First-principles data

Calculations on byströmite (magnesium antimonate) with r²SCAN yield a r2SCAN-calculated ε$_{inf}$ of 3.82.
Calculations on CuAu-ordered silver indium selenide with r²SCAN yield a volumetric mass density of 5.64 g cm⁻³, an energy above the convex hull of competing phases of 12 meV/atom and a crystal binding energy relative to isolated atoms of 3.11 eV/atom. Experimentally, AgInSe2 (I-42d) has a cohesive energy of 3.122 eV per atom (mass spectrometry). Experimentally, AgInSe2 (chalcopyrite, I-42d) has a density of 5.81 g/cm³ (X-ray).
With r²SCAN, we obtain for the CdBa$_{2}$As$_{2}$(130) surface [Cmc2$_{1}$] a surface energy per unit area of 0.56 J m⁻².
Calculations on Ir$_{7}$Sc [Fm$\bar{3}$m] with r²SCAN yield a volumetric mass density of 19.86 g cm⁻³, an energy above the convex hull of competing phases of -60 meV/atom, a crystal binding energy relative to isolated atoms of 7.13 eV/atom and a density of states at the Fermi energy of 0.62 per eV per atom.
With HSE06 (on a learned potential's structures, which DFT didn't relax again where its forces were small, with any size correction from that potential's own relaxations, and in HSE06's lattice), we obtain for VGa$_{3}$O$_{7}$ [R3m] (ion: Li, by: interstitial, directions: 1) an E$_{m}$ (Li_i, lowest-barrier path, HSE06) of 0.389 eV.
Calculations on Gd5Ru2O12 [C2/m] with r²SCAN yield a volumetric mass density of 7.59 g cm⁻³, an energy above the convex hull of competing phases of -30 meV/atom and a crystal binding energy relative to isolated atoms of 6.43 eV/atom.
With r²SCAN, we obtain for AlMnDy [Imma] a formation energy of -0.39 eV/atom.
With r²SCAN, we obtain for the (10-10) surface of CaCu5-type YCu5 [P6/mmm] a surface energy per unit area of 1.49 J m⁻².